Calculated properties

- PbLiP3O9 [P-1, No. 2]: r2SCAN shifted to the HSE06 gap with spin–orbit coupling principal index of refraction at λ = 589 nm with vibration direction 54° from c 1.72, refractive index at 589 nm in a direction 37° from the a axis 1.74, RI at 589 nm (vibration direction 46° from b) 1.76
- SnAg4Br6 [Cm, No. 8]: r2SCAN+rVV10 energy above the ground-state hull 35 meV atom⁻¹, E_coh 2.78 eV per atom, theoretical density 5.90 g cm⁻³, formation enthalpy with spin-orbit coupling -0.501 eV per atom
- C11H12ClF3N2O2RuS [P-1, No. 2]: r2SCAN+rVV10 nearest-neighbour bond length d(Ru–Cl) 2.40 angstrom
- HfHo2S5 [Pnma, No. 62]: r²SCAN ΔE(VB1–VB2) 0.10 eV
- NdNi2Si2 [I4/mmm]: r²SCAN lightness (L*) 66, a* value 8, CIELAB b* -3, metric chroma C*ab 9
- Cu6OF11 [P1, No. 1]: r²SCAN nearest-neighbour bond length d(Cu–O) 1.84 angstrom, nearest-neighbour bond length d(Cu–F) 1.87 angstrom
- afwillite (Ca3Si2O6(OH)2·2H2O): r2SCAN with spin–orbit coupling valence-band spin splitting Δv 0.00 meV, spin splitting of the conduction band 0.00 meV
- UCs3S4 [P2/c, No. 13]: r2SCAN+rVV10 shifted to the HSE06 gap n (E ∥ a, λ = 589 nm) 2.15, refractive index along the b axis at 589 nm 2.20, refractive index at 589 nm normal to the ab plane 2.26
- VZrTe4 [C2/m, No. 12]: r2SCAN+rVV10 D(EF) 0.41 per eV per atom
- V4CrRh [Cmmm]: r²SCAN (remark: metallic, and in good metals electrons carry most of the heat) bulk-to-shear modulus ratio 1.70, compressional wave velocity 6.22 km s⁻¹, S-wave velocity VS 3.57 km s⁻¹, mean sound speed 3.96 km s⁻¹, Debye characteristic temperature 502 K, κ_min 1.3 W/mK
- MoKRbSe4 [P21/m, No. 11]: r2SCAN+rVV10 formation energy per atom -1.0 eV per atom
- K3WOS4H [Pmn21, No. 31]: r2SCAN+rVV10 average Bader charge of K 0.84 e, average Bader charge of W 2.14 e, average Bader charge of O -1.05 e, average Bader charge of H -0.08 e, average Bader charge of S -0.88 e